Computed values

Formula & Space group & Theory & Bader partial charge averaged over Sr sites [e] & Bader partial charge averaged over Pd sites [e] & Bader partial charge averaged over Pt sites [e] & Bader partial charge averaged over Bi sites [e] \\
\hline
SrPdPtBi$_{2}$ & P2$_{1}$/m & r2SCAN+rVV10 & 1.45 & -0.62 & -1.14 & 0.16 \\